Calculated properties

gaseous Ru(CO)4(NCMe)⁺, doublet, cation of: (acetonitrile)tetracarbonylruthenium
functional: ωB97X-D3(BJ)
max. bond angle C-Ru-N: 169 °